Computed values

beta-Si$_3$N$_4$ | PBE+D3 | theoretical widest band gap in the vicinity of the Fermi level: 4.269 eV | theoretical E$_{LUMO}$ − E$_{HOMO}$: 4.269 eV; vs measured: Si3N4 (amorphous): band gap 5.0 eV (stoichiometric)
ordered Ga$_{0.8}$Al$_{0.2}$P(100) surface in #44, 7.8 Å film | r²SCAN+D3(BJ) | theoretical lowest direct bandgap: 1.549 eV